Calculated properties

Ga6Y (#125)
functional: GGA-PBEsol
formation energy from the elements: -0.37 eV atom⁻¹

AgBaF5 (001) surface (#2), 7.6 Å thick film
functional: AM05
remark: doubtful: it includes the strain energy of another functional's geometry
γ_surf: 0.15 J m-2

Hf3Zr2SSe9 (P3m1), Sb substituting for Se (site 1 of 9), 1 in 36
functional: r2SCAN+D3(BJ)
energy of substitution: 2.73 eV

AsGa2Sb (100) surface (#31), 8.3 Å thick film
functional: GGA-PBEsol
γ_surf: 0.58 J m-2

HfSSe9Sn4 (#8), 2D form, layer count 1
functional: HSE06+D3
remark: doubtful
ionisation energy: 6.44 eV

Au2Cu3Pt2 (010) surface (#2), 10.7 Å thick film
functional: r²SCAN
average nearest-neighbor distance: 2.599 angstrom
slab thickness between the outermost nuclei: 9.787 angstrom
shortest interatomic distance: 2.560 angstrom

NaGaO2 (I-42d), (110) surface, 5.5 Å film
functional: LDA
ionisation energy: 5.75 eV

SbSc3Se2 (#15), S atom occupying a Se lattice site (S_Se) (site 1 of 2), on 1 of 12 sublattice sites
functional: r2SCAN-L
energy of substitution: -0.59 eV

Ba2CuO3 (100) surface (#71), 9.4 Å thick film
functional: MS-PBEl
remark: doubtful: it includes the strain energy of another functional's geometry
γ_surf: 1.09 J m-2

BiIn2Ti5 (#69)
functional: HSE12
DOS near EF (about ±0.4 eV): 0.498 states/eV per atom

CN5Ta5V (#156), neutral vanadium monovacancy (v_V), supercell of 48 atoms
functional: TASK
DOS near EF (about ±0.4 eV): 0.331 states/eV per atom
near-EF spin polarization: 21.18 %
net spin magnetization integrated over the cell: 1.475 Bohr magnetons
maximum atom-resolved spin moment: 0.862 Bohr magnetons

IrNiSi (110) surface (#216), 7.7 Å thick film
functional: HSE
theoretical Eg: 0.00 eV

Ag7Au2Ga2 (010) surface (#12), 8.0 Å thick film
functional: r2SCAN+SOC
remark: doubtful
DOS near EF (about ±0.2 eV): 0.345 states/eV per atom

Ba2MgO6S (110) surface (#225), 8.2 Å thick film
functional: optB88-vdW
remark: doubtful: it includes the strain energy of another functional's geometry
γ_surf: 1.40 J m-2

La3SrZn2 (101) surface (#123), 10.9 Å thick film
functional: r²SCAN
average nearest-neighbor distance: 3.236 angstrom
slab thickness between the outermost nuclei: 9.225 angstrom
shortest interatomic distance: 3.001 angstrom

Cu2LaZn4 (#139), Ca atom occupying a La lattice site (Ca_La), on 1 of 4 sublattice sites
functional: optB88-vdW
DOS near EF (about ±0.4 eV): 0.303 states/eV per atom